compound; symmetry; system; functional; remark; result
Ir₂ZnSi₂; P3̄m1; +1% biaxial strain in the (0001) plane; optB88-vdW; -; density of states within about 0.2 eV of the Fermi level 0.317 states/eV per atom
NbWO5; I4mm; -; r²SCAN; -; density of states within about 0.2 eV of the Fermi level 0.272 states/eV per atom
PtNiSi₂; Pmc2₁; +4.5% shear strain between [100] and [010]; GGA-PBE; -; density of states within about 0.2 eV of the Fermi level 0.247 states/eV per atom
Co2NiSi6; I4/mmm; -1% biaxial strain in the (001) plane; GGA-PBEsol; -; "density of states within about 0.2 eV of the Fermi level 0.235 states/eV per atom; energy relative to the unstrained cell 1.877 meV/atom; mean in-plane stress, positive in tension -2.345 GPa"
InAlO₃; Pm3̄m; at 8 GPa; r²SCAN; -; density of states within about 0.2 eV of the Fermi level 0.143 states/eV per atom
HfSnS₄; P4̄m2; -; RPBE; -; density of states within about 0.2 eV of the Fermi level 0.087 states/eV per atom
Mn₃Fe₃Ge₂; P6̄m2; -1.5% uniaxial strain along [0001]; GGA-PBEsol; -; "density of states within about 0.2 eV of the Fermi level 0.843 states/eV per atom; spin polarisation near the Fermi level 13.35 %; largest spin moment on one atom 1.720 μB; energy relative to the unstrained cell 2.772 meV/atom; uniaxial stress, positive in tension -5.263 GPa"
L12 TiPt3; Pm-3m; -; DFT-LDA; doubtful; "density of states within about 0.2 eV of the Fermi level 0.473 states/eV per atom; mean Fermi velocity 2.435 10⁵ m/s"
Hf2Zr2Si3Ge; Pm; +1.2% biaxial strain in the (001) plane; GGA-PBEsol; -; "density of states within about 0.2 eV of the Fermi level 0.267 states/eV per atom; energy relative to the unstrained cell 4.001 meV/atom; mean in-plane stress, positive in tension 3.127 GPa"
niobium(IV) oxide (NbO₂); P4₂/mnm; on the lattice of VO2; GGA-PBE; -; density of states within about 0.2 eV of the Fermi level 0.506 states/eV per atom
CoPtPd₂Si₄; Pm; +1% uniaxial strain along [010]; GGA-PBEsol; -; "density of states within about 0.2 eV of the Fermi level 0.279 states/eV per atom; energy relative to the unstrained cell 0.355 meV/atom; uniaxial stress, positive in tension 0.887 GPa"
Ag₅CdSn₂; Pmm2; +2% uniaxial strain along [100]; r²SCAN; -; density of states within about 0.2 eV of the Fermi level 0.239 states/eV per atom
MnP-type NiSi; Pnma; +0.8% biaxial strain in the (001) plane; GGA-PBE; doubtful: the k-mesh, or the interpolation on it, may be too coarse; density of states within about 0.2 eV of the Fermi level 0.261 states/eV per atom
PdAgCuSb; P3m1; -; RPBE; -; density of states within about 0.2 eV of the Fermi level 0.389 states/eV per atom
MgGe₂TiTe₅; P3m1; +1.5% shear strain between [1-100] and [0001]; DFT-LDA; -; "density of states within about 0.2 eV of the Fermi level 0.387 states/eV per atom; largest spin moment on one atom 0.000 μB; energy relative to the unstrained cell 0.206 meV/atom; shear stress 0.154 GPa"
La₂Ag₄SnGa; R3̄m; -; PW91; -; density of states within about 0.2 eV of the Fermi level 0.273 states/eV per atom